First-principles data

| Crystal | Case | Method | Density [g/cm3] | Effective frequency of the polar phonons [cm⁻¹] |
|---|---|---|---|---|
| calcium-doped HfO₂, monoclinic P21/c polymorph, 6.25% cation-site substitution, 3.12% of O sites vacant as compensation | +2% biaxial strain relative to the polar phase's (111) plane, lowest-energy orientation for this phase, one Hf₃₀Ca₂O₆₂ SQS cell | r²SCAN+rVV10 | 9.926 | 336 |